compound & method & remark & log10 of the rate constant in cm³ molecule⁻¹ s⁻¹ (100 °C, high-pressure limit) & log10 of the rate constant in cm³ molecule⁻¹ s⁻¹ (200 °C, high-pressure limit) & log10 of the rate constant in cm³ molecule⁻¹ s⁻¹ (300 °C, high-pressure limit) & log10 of the rate constant in cm³ molecule⁻¹ s⁻¹ (400 °C, high-pressure limit) \\
\hline
protonolysis reaction BBr₃(g) + PH₃(g) → BBr₂PH₂(g) + HBr(g) & transition-state theory with Eckart tunneling on PW6B95-D3(BJ)//ωB97X-D3(BJ) & the same calculation in ωB97M-V missed its lab check on rates & -27.4 & -24.3 & -22.3 & -20.8 \\